Simulation summary

The (C_O–Li_i) defect complex in monoclinic Ga2O3 (energetically preferred configuration in each charge state) was studied in r²SCAN (remark: not checked against measurements), where its relaxation volume (charge -1, Fermi level at the valence band top) equals 15.0 Å³, its relaxation volume (charge -1, Fermi level at the conduction band bottom) equals 7.8 Å³, its slope of the formation energy with tensile biaxial strain in the (001) plane (charge -1, Fermi level at the valence band top) equals -274 meV/% and its slope of the formation energy with tensile strain under uniaxial stress along [100] (charge -1, Fermi level at the valence band top) equals -148 meV/%.
Within r2SCAN-D4//ωB97X-D3(BJ), gaseous IrF2Cl⁺ (quartet, cation of: chlorodifluoroiridium) (remark: a ground state's spin is unsure) is found to have an electronic energy of the doublet relative to the quartet of 0.14 eV.
Within r2SCAN with semicore states, a Ga atom (bonded to 4 O at 1.82 to 1.91 Å) in amorphous oxide with a metal composition of In:Ga:Zn = 1:1:2 (defect-free, melt-quenched sample 2) (remark: such values missed their lab check; a learned potential made the glass; the sign means little, as η is near 1) is found to have a quadrupole coupling C_Q of ⁷¹Ga of -14.5 MHz.
the Ru(0001) slab with a single In-for-Ru substitution at 2.1 Å depth was studied in rev-vdW-DF2 (remark: this method missed its lab check on pure metals), where its substitution energy (In taken from gaseous InH3 minus 3/2 H2, Ru returned to solid Ru) equals -0.92 eV and its segregation energy (from the like site 4.2 Å deep, negative if this site is favored) equals 0.10 eV.
Within rev-vdW-DF2, the reaction SiH2* → SiH* + H* on Mo(110) (remark: this method missed its lab check) is found to have an activation barrier from the adsorbed reactant of 0.16 eV.
Within r2SCAN ΔSCF, Sb on Zr's site in monoclinic ZrO2 (P21/c) (charge -1, atom: O with 3 Zr at 2.12 to 2.20 Å and 1 Sb at 2.60 Å, 2.6 Å from the defect) (remark: such values missed their lab check) is found to have a core-level O 1s binding-energy shift (relative to the same site in the perfect crystal) of -0.67 eV, a core-level O 1s binding-energy shift (relative to the mean over O's sites in the perfect crystal) of -0.44 eV, an initial-state part of the O 1s shift (relative to the same site in the perfect crystal) of -0.52 eV and a final-state (screening) part of the O 1s shift (relative to the same site in the perfect crystal) of -0.15 eV.
A Ga atom (bonded to 5 O; 2.90 Å from the defect) at interstitial H (charge -1; as a hydroxyl; nearest metals Ga at 2.3 Å, Ga at 2.6 Å, In at 2.9 Å, Ga at 2.9 Å and Zn at 3.0 Å) in InGaZnO4 quenched into the amorphous state at 270 K ps⁻¹ was studied in HSE06 on r2SCAN geometries (remark: such values missed their lab check; a learned potential made the glass; metals trap two of the electrons, and in HSE06 such forms are almost never as stable as charge +1; includes a lasting rearrangement of the glass), where its quadrupole coupling C_Q of ⁷¹Ga equals 19.5 MHz.
Within B2GP-PLYP-D3(BJ)//ωB97X-D3(BJ), gaseous RhO2 (name: rhodium dioxide) (remark: not checked against measurements) is found to have a vertical electron affinity of 2.30 eV and an adiabatic electron affinity of 2.45 eV.
H2O/Si(110):H, with each top-layer Si bonded to a single H (intact molecule, surface coverage 0.80 nm^-2) was studied in ωB97M-V//r2SCAN+rVV10 (remark: not checked against measurements), where its adsorption energy (negative if bound) equals -0.14 eV.
2H-WSe2 (P63/mmc) with V on 3.12% of the W sites (5.0×10²⁰ cm⁻³) (bulk layered crystal, periodic array of neutral dopants, at the undoped r2SCAN+rVV10 lattice, no spin-orbit coupling) was studied in LAK on r2SCAN+rVV10 geometries (remark: not checked against measurements), where its mean energy of the V d level in the conduction band (above the valence band edge) equals 1.86 eV, its bottom of the V d level in the conduction band (above the valence band edge) equals 1.61 eV, its top of the V d level in the conduction band (above the valence band edge) equals 2.02 eV, its filling of the V d level in the conduction band equals 0.0 % and its share on V of the V d level in the conduction band equals 31 %.
A Zn atom (bonded to 5 O; 2.43 Å from the defect) at interstitial H (charge +1; as a hydroxyl; nearest metals Ga at 2.4 Å, Zn at 2.4 Å, Ga at 2.6 Å, Ga at 3.1 Å and Ga at 3.2 Å) in amorphous oxide of Ga and Zn in the atomic ratio 5:1 was studied in r²SCAN (remark: not checked against measurements; a learned potential made the glass; without the cell's charged background, about 0.2 eV higher per unit of positive charge; with the core hole its sign may differ), where its initial-state Zn 1s binding-energy shift (relative to its element's mean in the defect-free film) equals 0.06 eV and its initial-state Zn 1s binding-energy shift (relative to the same atom without the defect) equals 0.51 eV.
Within ωB97X-D3(BJ), gaseous CoCp(N2)⁻ (doublet, anion of: (cyclopentadienyl)(dinitrogen)cobalt) is found to have a shortest Co-C distance (center to ligand) of 2.181 Å, a longest Co-C distance (center to ligand) of 2.420 Å, a Co-N distance (center to ligand) of 1.744 Å and a Cp-Co-N angle of 159 degrees.
the reaction CN* → C* + N* on Hf/N-terminated HfN(100) was studied in RPBE//rev-vdW-DF2 (remark: the program warned about an electronic state; a much lower path may exist), where its activation barrier from the adsorbed reactant equals 3.66 eV.
Within ωB97M-V/C-PCM//B3LYP-D4, the aqueous oxidation of the Si-Si bond of Si(OH)-Si under the dimer of a nine-atom cage cut from Si(100) and capped with H (a cluster model of silicon) by H2O2 (extra explicit H2O: 3, etchant: 1 mol/L, reaction type: multistep oxidation) (remark: this method missed its lab check; the change with temperature is unreliable) is found to have a log10 of the Eyring rate per bond in s⁻¹ (80 °C, 1 mol/L of etchant) of -3.4.
The ligand transfer Cl* + H(Me2amd) → Me2amd* + HCl (Me2amd = N,N'-dimethylacetamidinate), which hands Me2amd to a top Mg atom (originally bonded to 5 Cl) on MgCl2(10-14) (1.56 nm² cell) was studied in ωB97M-V//r2SCAN+rVV10 (remark: r2SCAN+rVV10 missed its lab check on barriers; a lower path may exist; the saddle may be that of another motion), where its activation barrier (from the adsorbed state) equals 2.17 eV, its transition-state energy (relative to the separated reactants) equals 0.66 eV and its reverse barrier (from the adsorbed products) equals 0.33 eV.
Within r²SCAN, an O atom (bonded to 1 Ga and 2 Zn; 3.15 Å from the defect) at interstitial H (charge -1; as a hydroxyl; nearest metals Zn at 2.5 Å, In at 2.7 Å, Ga at 2.8 Å, In at 2.8 Å and In at 3.0 Å) in amorphous In-Ga-Zn oxide (In:Ga:Zn = 1:3:2) (remark: not checked against measurements; a learned potential made the glass; metals trap two of the electrons, and in HSE06 such forms are almost never as stable as charge +1; includes a lasting rearrangement of the glass; without the cell's charged background, about 0.2 eV higher per unit of positive charge; with the core hole its sign may differ) is found to have an initial-state O 1s binding-energy shift (relative to its element's mean in the defect-free film) of 0.10 eV and an initial-state O 1s binding-energy shift (relative to the same atom without the defect) of 0.09 eV.